## AuPb₄ (space group Ccce, No. 68), under +4.5% shear between [100] and [001]
GGA-PBEsol results
remark: doubtful
strain energy: 2.242 meV/atom